compound; space group; case; functional; remark; result
delafossite AgInO2; -; substitutional yttrium impurity at the silver site, 1 in 16; PBEsol; doubtful; substitution energy -3.87 eV
Ag2Cr2S6Sb; C2/m; -; r²SCAN; -; "lattice constant a 6.294 Å; lattice constant b 10.87 Å; lattice constant c 7.590 Å; density 4.212 g/cm³; mean distance to the nearest neighbour 2.383 Å; β of the conventional cell 105.7 °"
CoNi2Zn; R-3m; (10-10) surface, 3.6 Å film; HSE06; doubtful: it includes the strain energy of another functional's geometry; surface energy 1.38 J/m²
BeHgS2; I-42d; substitutional zinc impurity at the beryllium site, 1 in 8; LDA; -; "computed widest gap near the Fermi level 1.226 eV; computed gap between filled and empty levels 1.226 eV"
Mn2S6Ti; C2/m; -; rVV10; -; lowest optical phonon at the zone centre (negative if imaginary) -83.35 cm⁻¹
CaLaPt4Sn2; P-6m2; -; v2-sregTM; -; density of states within about 0.4 eV of the Fermi level 0.499 states/eV per atom
O3SrTc; C2/m; (110)-oriented surface, 10.4 Å film; PBEsol; -; ionization potential 3.71 eV
B2Mo3; P4/mbm; substitutional yttrium impurity at the molybdenum site (12-fold site), 16.7% Y; HISS; -; density of states within about 0.4 eV of the Fermi level 0.344 states/eV per atom